DFT results

crystal  symmetry  method  remark  E_mix (ref. NbB₂ and NbC₂, both P63/mmc) [meV/atom]
Nb₄BC₇  P6̄m2  r2SCAN meta-GGA  doubtful: the cell and its end members may not have kept one structure  -63.38